Computed values

HSE06 ΔSCF on r2SCAN+rVV10 geometries predicts that a surface O atom (bonded to Si, and to B of the adsorbate; 0.3 Å below the adsorbate-free surface's top heavy atom) beside the adsorbed product of the step B-O-H* + Hf(NMe2)4 → B-O-Hf(NMe2)3* + HNMe2 (earlier: BCl3 binds at O-H and loses Cl as HCl, then H2O replaces the grafted group's Cl with OH, releasing HCl (twice)) on α-cristobalite SiO2(101) with 4.9 single silanols per nm² (coverage 0.61 per nm²) (remark: its lab check passed, but had no case like this; the product may have lower forms) has a core-level O 1s binding energy (from the vacuum level of the adsorbate-free surface, calibrated to one measured line) of 537.91 eV and a core-level O 1s binding-energy shift (relative to the substrate's own line) of -0.04 eV.